First-principles data

Q: What does r2SCAN+rVV10 with HSE06 band edges give for a Fe dopant on a Ga site in GaSb (dopant-favourable growth limit, (Δμ_Fe, Δμ_Ga) = (-0.05, -0.42) eV with respect to the elements) (remark: an unsure finite-size correction; not checked against measurements)?
A: The E_f(q = 0, E_F = E_VBM) is 1.36 eV, the E_f(q = -1, E_F = E_VBM) is 1.67 eV, the E_f(q = -2, E_F = E_VBM) is 2.58 eV, the E_f(q = -3, E_F = E_VBM) is 4.31 eV and the formation energy with the Fermi level at midgap is 1.23 eV.

Task: estimate the RPBE on r2SCAN+rVV10 geometries result for single manganese adatom on suspended monolayer MoTe₂ (1H polytype) without defects (remark: the same calculation in r2SCAN+rVV10 missed its lab check).
Answer: adsorption energy at the most stable site, relative to the isolated atom (positive = bound) 2.06 eV and penetration transition-state energy vs. free atom 0.64 eV

Q: What does optB88-vdW//r2SCAN+rVV10 give for the reaction [C4H7O]* + Ru(tmm)(CO)3 → [C4H7O]Ru(tmm)(CO)2* + CO (Ru(tmm)(CO)3 = tricarbonyl(trimethylenemethane)ruthenium) at a full inhibitor layer of butanal (bound by butanal → C4H7O* + ½ H2; 5.6 per nm²) on bare TiN(100) slab (1.78 nm² supercell) (remark: not checked against measurements; an unconfirmed saddle; its electronic state is in doubt)?
A: The activation energy from the adsorbed state is 2.90 eV.

Q: What does r2SCAN+rVV10//rev-vdW-DF2 give for a layer of F(ads) on N-terminated ε-TaN(101̄1) (surface cell area 1.12 nm²) (remark: not checked against measurements; the surface itself rearranges)?
A: The mean energy of formation per adsorbate from F₂(g) at 14.3 per nm² is -4.36 eV.